| crystal | symmetry | system | method | remark | result |
|---|---|---|---|---|---|
| Pb2Zn2S3Se | P3m1 | - | PET-OMat-S (machine-learned potential) | - | volume 28.1 Å³/atom |
| Ta3Cr | P4/mmm | - | r2SCAN | - | lattice constant a 3.154 Å; lattice constant c 6.598 Å; density 15.05 g/cm³; mean distance to the nearest neighbour 2.733 Å; shortest distance from Cr to its first shell of neighbours 2.689 Å; longest distance from Cr to its first shell of neighbours 2.689 Å |
| Li2MgGeTe4 | I-4 | -1% biaxial strain parallel to (001) | r2SCAN | - | lowest optical phonon at the zone centre (negative if imaginary) 44.63 cm⁻¹; mean electronic relative permittivity 6.091; long-wavelength refractive index (mean over directions) 2.468 |
| CoNi2Ag | R-3m | - | HSE06 | doubtful: the cells may be in different spin or electronic states, so their differences needn't come from the stated change | volume 13.9 Å³/atom |